TiN (Fm-3m), on the lattice of InN | PBEsol | C44 117.4 GPa | VRH Poisson's ratio 0.117 [experimental value: unstrained TiN (cubic, Fm-3m): Poisson's ratio 0.19]
silver indium sulfide (AgInS₂) (Pmn2₁, orthorhombic) | PBE (remark: doubtful: it relaxed to a cell whose proportions differ from the given one's by over 8%) | electronic DOS in a window of about ±0.4 eV centered on the Fermi energy 0.086 states/eV per atom | E − E(I4̄2d ordering) 69.83 meV atom⁻¹
potassium magnesium antimonide (KMgSb) (P4/nmm, tetragonal) | PBE | minimum optical phonon frequency ω_min at the Γ point (imaginary modes negative) 73.41 cm⁻¹
ferroelectric LiTaO₃ (R3c, rhombohedral) | PBEsol (remark: without LO-TO splitting) | highest phonon wavenumber at q = 0 (without LO–TO splitting) 906 cm⁻¹